Computed values

When FeMn3B2 [Fmm2] (under biaxial strain of +1% in the (001) plane) is calculated with r²SCAN (remark: without LO-TO splitting), the highest zone-center phonon frequency is 630 cm-1.